Simulation summary

r2SCAN+rVV10 gives PtGeO4 [C2/m] an exfoliation energy (E_exf) of 23.0 meV Å⁻², an E_exfoliation of 59 meV atom⁻¹ and an exfoliation energy from a more stable stacking of 23.7 meV Å⁻².
r2SCAN+rVV10 gives MnNbS4 [P2/m] an exfoliation energy (E_exf) of 20.0 meV Å⁻², an E_exfoliation of 68 meV atom⁻¹, an exfoliation energy from a more stable stacking of 22.2 meV Å⁻², a single-layer electronic density of states at the Fermi energy of 0.33 per eV per atom and a monolayer work function of 5.65 eV.
r2SCAN+rVV10 predicts that MnCrS4 [C2/m] has an exfoliation energy (E_exf) of 25.4 meV Å⁻², an E_exfoliation of 84 meV atom⁻¹, an exfoliation energy from a more stable stacking of 25.8 meV Å⁻², a single-layer electronic density of states at the Fermi energy of 0.38 per eV per atom and a monolayer work function of 6.36 eV.
r2SCAN+rVV10 gives VSe2 [P63/mmc] an exfoliation energy (E_exf) of 21.4 meV Å⁻², an E_exfoliation of 69 meV atom⁻¹, an ionization potential of the 2D sheet of 5.92 eV, a monolayer EA of 5.27 eV and a single-layer total magnetization of 1 μB per formula unit.